Calculated properties

Calculations on Ir growth on Ir(100) by thermal ALD with alternating Ir(C2H4)2Cp and O3 pulses (doses: 10 Pa for 2 s then 100 Pa for 10 s, with 5 s purges) with a mean-field microkinetic model on r2SCAN+rVV10//rev-vdW-DF2 (worse than guessing on published processes) (remark: this model missed its lab check; the model has no sink for the precursor's carbon, so any that stays limits growth; no sign that the precursor is stable) yield a top of the ALD temperature window over a 50 to 400 °C sweep of 400 °C. With a mean-field microkinetic model on RPBE//rev-vdW-DF2 (worse than guessing on published processes), we obtain for the CoCp(CO)2/SiH4/H2 thermal ALD process for CoSi2 on Co/Si-terminated CoSi2(110) (doses: 10 Pa for 2 s then 100 Pa for 10 s then 100 Pa for 10 s, with 5 s purges) (remark: this model missed its lab check; the precursor already loosens a ligand as it lands; the model has no sink for the precursor's carbon, so any that stays limits growth; no sign that the precursor is stable) a top of the ALD temperature window over a 50 to 400 °C sweep of 400 °C. With a mean-field microkinetic model on optB88-vdW//rev-vdW-DF2 (worse than guessing on published processes), we obtain for three-step thermal Ni ALD on Ni(111) with Ni(iPr-dad)2 as the precursor, then CH3CH2I, then H2 as co-reactants (doses: 10 Pa for 2 s then 100 Pa for 10 s then 100 Pa for 10 s, with 5 s purges, iPr-dad: 1,4-diisopropyl-1,4-diazabutadiene) (remark: this model missed its lab check; the model has no sink for the precursor's carbon, so any that stays limits growth; no sign that the precursor is stable) a top of the ALD temperature window over a 50 to 400 °C sweep of 400 °C. Calculations on three-step thermal ALD of W on the W(110) surface with sequential W(CH3)6, O3 and H2 exposures (doses: 10 Pa for 2 s then 100 Pa for 10 s then 100 Pa for 10 s, with 5 s purges) with a mean-field microkinetic model on r2SCAN+rVV10//rev-vdW-DF2 (worse than guessing on published processes) (remark: this model missed its lab check; the model has no sink for the precursor's carbon, so any that stays limits growth; no sign that the precursor is stable; saturation is unsure, as dense layers rebuild the surface) yield a top of the ALD temperature window over a 50 to 400 °C sweep of 400 °C. With a mean-field microkinetic model on rev-vdW-DF2 (worse than guessing on published processes), we obtain for thermal ALD of Co on Co(0001) from Co(acac)2, then N2O (doses: 10 Pa for 2 s then 100 Pa for 10 s, with 5 s purges, acac: acetylacetonate) (remark: this model missed its lab check; may miss an oxide, with no Hubbard U; the model has no sink for the precursor's carbon, so any that stays limits growth; no sign that the precursor is stable; saturation is unsure, as dense layers rebuild the surface; rests on which adsorbates are assumed to crowd each other; the precursor may go on decomposing, so the real window may end far lower; the film may be impure) a top of the ALD temperature window over a 50 to 400 °C sweep of 400 °C. Calculations on thermal atomic layer deposition of Pt on Pt(111) from Pt(CH3)2(CO)2 and O2, with Pt(CH3)2(CO)2 dosed first (doses: 10 Pa for 2 s then 100 Pa for 10 s, with 5 s purges) with a mean-field microkinetic model on r2SCAN+rVV10//rev-vdW-DF2 (worse than guessing on published processes) (remark: this model missed its lab check; the model has no sink for the precursor's carbon, so any that stays limits growth; no sign that the precursor is stable; saturation is unsure, as dense layers rebuild the surface) yield a top of the ALD temperature window over a 50 to 400 °C sweep of 400 °C. Calculations on thermal ALD of TaN on N-terminated ε-TaN(10-11) from Ta(CH3)3Cl2, then NH3, then H2 (doses: 10 Pa for 2 s then 100 Pa for 10 s then 100 Pa for 10 s, with 5 s purges) with a mean-field microkinetic model on optB88-vdW//rev-vdW-DF2 (worse than guessing on published processes) (remark: this model missed its lab check; the model lacks some of a nitride's states, so a lack of growth may be false; growth from the precursor alone may be false; the model has no sink for the precursor's carbon, so any that stays limits growth; no sign that the precursor is stable; a dose's limit may be the assumed depth at some temperatures) yield a top of the ALD temperature window over a 50 to 400 °C sweep of 400 °C. With a mean-field microkinetic model on rev-vdW-DF2 (worse than guessing on published processes), we obtain for the thermal Ru(dmpd)2/O3/H2 ALD process for Ru on Ru(10-15) (doses: 10 Pa for 2 s then 100 Pa for 10 s then 100 Pa for 10 s, with 5 s purges, dmpd: 2,4-dimethylpentadienyl) (remark: this model missed its lab check; every site acts as a step edge in the model; the precursor already loosens a ligand as it lands; the model has no sink for the precursor's carbon, so any that stays limits growth; no sign that the precursor is stable; the precursor may go on decomposing, so the real window may end far lower; the film may be impure; by-products leave only because the model's crowding weakens their binding) a top of the ALD temperature window over a 50 to 400 °C sweep of 400 °C.